DFT results

According to ωB97M-V//PBE0-D3(BJ), the gas-phase reaction Ta(NEtMe)5 + H2S → Ta(NEtMe)4(SH) + HNEtMe (remark: not checked against measurements; the barrier from the reactants' complex may be much higher) has a H$_{TS}$ − ΣH(separated reactants) at 298 K, one step of 23.6 kJ mol⁻¹, a one-step Gibbs free energy barrier at 298 K and 1 bar relative to the separated reactants of 76 kJ mol⁻¹, a one-step Gibbs free energy barrier at 500 K and 1 bar relative to the separated reactants of 110 kJ mol⁻¹ and a one-step Gibbs free energy barrier at 700 K and 1 bar relative to the separated reactants of 144 kJ mol⁻¹.
According to ωB97M-V//ωB97X-D3(BJ), the gas-phase metathesis of TiI4 with SiH3N(CH3)2 to form Ti(N(CH3)2)I3 and SiH3I (remark: not checked against measurements) has an activation enthalpy at 298 K relative to the separated reactants on the singlet surface of 51.9 kJ mol⁻¹.